α-cristobalite SiO2(101) with 4.9 single silanols per nm², surface O atom (bonded to H and Si, and to Hf of the adsorbate; donating an H bond to O; 0.1 Å below the adsorbate-free surface's top heavy atom) beside the adsorbed product of the step O-H* + HfI4 → O-HfI3* + HI, coverage 0.61 per nm² | HSE06 ΔSCF on r2SCAN+rVV10 geometries (remark: its lab check passed, but had no case like this; the product may have lower forms) | core-level O 1s binding energy (from the vacuum level of the adsorbate-free surface, calibrated to one measured line) 539.17 eV | core-level O 1s binding-energy shift (relative to the substrate's own line) 1.22 eV